Task: estimate the r2SCAN+rVV10 result for the band of the antisymmetric C-H stretch of CH3 bonded to O (4 modes per cell) at the reacting site after the step O-H* + SiPh(OMe)3 → O-SiPh(OMe)2* + MeOH on α-cristobalite SiO2(101) slab bearing 4.9 single silanols (≡Si-OH) per square nanometer of surface (1.6 nm² cell) (remark: not checked against measurements; the product may have lower forms).
Answer: IR intensity per cell with the field normal to the surface 16 km/mol

Q: What does rev-vdW-DF2 give for the band of the antisymmetric deformation of SiH3 bonded to Ge (2 modes per cell) at the reacting site after the step SiH3CH3(g) → SiH3* + CH3* (at the two atoms of one dimer (bare Ge and bare Ge)) on Si(001)-(2×1) slab with the remaining surface sites passivated by hydrogen (2.4 nm² cell) (remark: not checked against measurements; the product may have lower forms)?
A: The IR intensity per cell with the field normal to the surface is 1.8 km/mol.